Calculated properties

[HSE06] Nb3AsN in Pm-3m: calculated band-gap energy = 0.00 eV
[GW (G₀W₀@PBE)] rock-salt vanadium carbide, applied [110]–[001] shear of +3.38%: N(E) within ~0.2 eV of E_F = 0.476 states/eV per atom, avg. Fermi velocity v_F = 5.535 10⁵ m/s
[rVV10] hexagonal W2MoS4Se2 in No. 187: lattice constant a = 3.255 angstrom, c lattice constant = 19.59 angstrom, D_calc = 6.926 g/cm3, average nearest-neighbour interatomic distance = 2.483 angstrom
[rSCAN] RhB2 in Pmmn: average volume per atom = 9.2 A^3/atom
[rVV10] As2SSe2 in R-3m, -1.5% biaxial strain in the (0001) plane: strain energy per atom = 3.974 meV per atom, average in-plane stress (tensile positive) = -1.854 GPa
[HISS] monoclinic RbK2InCl4 in No. 10: calculated direct gap E_g,dir = 4.694 eV
[GGA-PBEsol] monoclinic CsRbAu2Br2F4 in No. 8: frequency of the lowest Γ-point optical mode (negative values denote imaginary frequencies) = 24.03 cm⁻¹
[rev-vdW-DF2] orthorhombic RbKNa2SeS in No. 44: average volume per atom = 28.2 A^3/atom
[MS1] trigonal Pt3SSe2Te3 in No. 156, ε_[1-100] = +3%, uniaxial (remark: doubtful): N(E) within ~0.2 eV of E_F = 0.307 states/eV per atom
[HISS] rhombohedral IrAuCu2 in No. 160: calculated band-gap energy = 0.00 eV
[HSE06] tetragonal SrZn2GaSi in No. 107: N(E) within ~0.2 eV of E_F = 0.201 states/eV per atom, Voigt–Reuss–Hill shear modulus = 52.49 GPa, Hill-averaged Young's modulus = 122.8 GPa, elastic modulus C11 = 122.2 GPa, elastic modulus C12 = 28.97 GPa, elastic modulus C13 = 29.56 GPa
[GGA-PBEsol] orthorhombic Cu5Al in No. 65: θ_D from elastic constants = 375.6 K
[HSE06] orthorhombic MgSn2S3 in No. 71, keeping the MgPb2S3 lattice: average nearest-neighbour interatomic distance = 2.740 angstrom, average distance from the Sn site to its 6 nearest neighbors = 2.943 angstrom
[HSE06] rhombohedral Ge5SSe3Te in No. 160, -0.5% isotropic strain within the (0001) plane: average volume per atom = 23.5 A^3/atom
[r²SCAN] trigonal In2AlP2Sb in No. 156 (remark: without LO-TO splitting): maximum zone-center phonon frequency (no LO-TO splitting) = 353 cm⁻¹
[GGA-PBEsol] tetragonal ScGaN2 in No. 129: formation enthalpy = -1.12 eV/atom